Simulation summary

Y4Se3S (space group Pm-3m) by DFT-PBEsol -> ΔE$_f$ -1.92 eV per atom
cubic hafnium dichloride (space group Fm$\bar{3}$m) by SevenNet-l3i5 (machine-learned potential) -> ΔE$_f$ -0.75 eV per atom
trigonal Al1 C1 N1 Nb1 (space group P3m1) by DFT-PBEsol -> ΔE$_f$ -0.46 eV per atom
tetragonal Al3 As2 In1 P2 (space group P$\bar{4}$m2) by PET-OMAD-S (machine-learned potential) -> ΔE$_f$ -0.42 eV per atom
Heusler ZrPd$_2$Al by DFT-PBEsol -> ΔE$_f$ -0.82 eV per atom
cubic ordered Sn$_{0.375}$Si$_{0.625}$ (space group P$\bar{4}$3m) by LAK (remark: doubtful: it includes the strain energy of another functional's geometry) -> ΔE$_f$ 0.20 eV per atom
Ta2GeSi3 (space group P4mm) by DFT (r2SCAN) -> ΔE$_f$ -0.30 eV per atom
CaSr2Bi2 (space group P-3m1) by DFT (LDA) -> ΔE$_f$ -0.96 eV per atom